Calculated properties

With rev-vdW-DF2, we obtain for the band of the O-H stretch of OH bonded to Si (one mode per cell) at the reacting site before the step Hf-O-H* + TiCl4 → Hf-O-TiCl3* + HCl (earlier: HfCl4 binds at O-H and loses Cl as HCl, then H2O replaces the grafted group's Cl with OH, releasing HCl (three times)) on OH-terminated α-cristobalite SiO<sub>2</sub>(101) with 4.9 single Si-OH groups per nm² (slab model with a cell area of 1.6 nm²) (remark: such values missed their lab check in r2SCAN+rVV10) a harmonic frequency of 3654 cm^-1.